Computed values

DFT (PBEsol) predicts that CaCu5-type Cu5Sr [No. 191] (ε_biax = -3% in the (0001) plane, all other strains zero) has a density of states within about 0.2 eV of the Fermi energy of 0.483 states/eV per atom, a strain-induced change in total energy of 18.22 meV/atom and an average in-plane stress (tensile positive) of -6.626 GPa.
rev-vdW-DF2 gives MoSeTe [No. 6] (ε_biax = +1.6% in the (001) plane, all other strains zero) an electron effective mass of 0.77 m_e.